DFT results

With PBEsol (partly with r²SCAN force constants) + T-matrix and Boltzmann transport, we obtain for O on the C site (OC) in 3C-SiC in No. 216 (q = +1, 1 unpaired spin, defect density 1e20 cm⁻³, without phonon-carrier scattering) (remark: the same calculation in r2SCAN missed its lab check on dopants that give free carriers; leaves out scattering by the defect's spin or reorientation) a κL (300 K, defect mass perturbation only) of 477 W/mK.